Simulation summary

DFT (PBEsol) gives ordered TiPtGe0.5Si0.5 (P-4m2, #115) (ε_biax = +1.5% in the (001) plane) (remark: without LO-TO splitting) a top zone-centre optical mode of 345 cm^-1.

rev-vdW-DF2 predicts that GaBS2 (P-6m2) (remark: without LO-TO splitting) has a top zone-centre optical mode of 963 cm^-1.